Formula, System, Functional, Length of its H-O bond to the surface (before the kick) [Å], Bader charge of the kicked H (before the kick) [e], Mean Bader charge of the O bonded to it (before the kick) [e]
hydroxylated monoclinic ZrO2(001) with 7.5 bridging OH per nm², "recoil ejection of H from the surface, primary knock-on atom H in the topmost position, 1 H–O bond to the slab, directed along the normal toward vacuum, 1.07 nm² cell, 0 K", r²SCAN, 0.96, 0.65, -1.32